Cd₃SeTe₂ [P3m1] (-1% [0001] uniaxial strain) was studied in GGA-PBEsol, where its strain energy E_s equals 0.564 meV atom⁻¹ and its tension-positive uniaxial stress equals -0.550 GPa.
Within SevenNet-l3i5 (machine-learned potential), WGeSi [Cmmm] (biaxially strained by -1.2% in the (001) plane) is found to have a strain energy E_s of 6.082 meV atom⁻¹ and an average in-plane stress (tensile positive) of -5.786 GPa.
gamma-indium monoselenide (-1.6% [112̄0] uniaxial strain) was studied in HSE06+D3(BJ)-ATM (remark: doubtful: it includes the strain energy of another functional's geometry), where its strain energy E_s equals -0.484 meV atom⁻¹.
Within PET-OMat-S (machine-learned potential), InScN₂ [R3̄m] (biaxially strained by +2.4% in the (0001) plane) is found to have a strain energy E_s of 17.20 meV atom⁻¹ and an average in-plane stress (tensile positive) of 9.079 GPa.